Task: estimate the DFT-PBEsol result for orthorhombic TaNb$_2$Ru$_3$GeSi$_2$ in Amm2, orthorhombic.
Answer: volume per atom 14.7 Å3/atom